amorphous ternary oxide containing indium and gallium in a mole ratio of 1 to 1, O atom (bonded to 2 In and 1 Ga; 3.59 Å from the defect) at an O vacancy (charge 0; the missing O was bonded to 2 In and 1 Ga; nearest metals Ga at 1.5 Å, In at 1.7 Å, In at 2.7 Å, Ga at 3.1 Å and Ga at 3.2 Å) / HSE06 on r2SCAN geometries (remark: such values missed their lab check; a learned potential made the glass) / quadrupole coupling C_Q of ¹⁷O: 4.59 MHz
the gas-phase ion-pair formation e⁻ + InMe(OSiH3) → In(OSiH3)⁺ + CH3⁻ + e⁻ / B2GP-PLYP-D3(BJ)//ωB97X-D3(BJ) (remark: not checked against measurements) / thermochemical threshold energy at 0 K: 9.81 eV
B2H6 on an amorphous HfO2 film surface with [OH] = 6.7 nm⁻², molecularly adsorbed at 0.84 per nm² / ωB97M-V//r2SCAN+rVV10 (remark: not checked against measurements; one small patch, and a learned potential made the glass) / adsorption energy (negative if bound): -0.63 eV
an O vacancy in amorphous In-Ga-Zn oxide (In:Ga:Zn = 2:1:3), mean over sites, Fermi level at the conduction band minimum, against ½O2 / DD-PBE0 (remark: a learned potential made the glass; not checked against measurements) / formation energy (charge +2): 3.56 eV